Computed values

B$_3$GaN$_3$P in Amm2 by GFN1-xTB (tight binding) (remark: doubtful: it relaxed to a cell whose proportions differ from the given one's by over 8%) -> lowest optical phonon at the zone centre (negative if imaginary) -58.08 cm⁻¹
MoO$_{12}$Y$_6$ in R$\bar{3}$ by r2SCAN+D3(BJ) -> lowest optical phonon at the zone centre (negative if imaginary) 113.5 cm⁻¹, mean electronic relative permittivity 4.466, long-wavelength refractive index (mean over directions) 2.113, birefringence (extraordinary less ordinary index) -0.057
In$_3$O$_2$Pb$_7$ in Cmmm by MACE-MPA-0 (machine-learned potential) -> lowest optical phonon at the zone centre (negative if imaginary) -119.6 cm⁻¹
CoP$_2$ in Pa$\bar{3}$ by PET-OMat-S (machine-learned potential) -> lowest optical phonon at the zone centre (negative if imaginary) 63.96 cm⁻¹
Au$_4$CaP$_2$ in R$\bar{3}$m by PET-MAD-S 1.6 (machine-learned potential) -> lowest optical phonon at the zone centre (negative if imaginary) -53.70 cm⁻¹
In$_2$PbZr$_5$ in I4/mmm by PET-OMat-S (machine-learned potential) -> lowest optical phonon at the zone centre (negative if imaginary) 85.53 cm⁻¹
Hf$_5$N$_3$Tl$_2$ in R$\bar{3}$m by PET-OMat-S (machine-learned potential) -> lowest optical phonon at the zone centre (negative if imaginary) 38.88 cm⁻¹
La$_4$O$_8$Pd in Cmmm by GGA-PBEsol -> lowest optical phonon at the zone centre (negative if imaginary) -153.0 cm⁻¹, mean electronic relative permittivity 6.238, long-wavelength refractive index (mean over directions) 2.498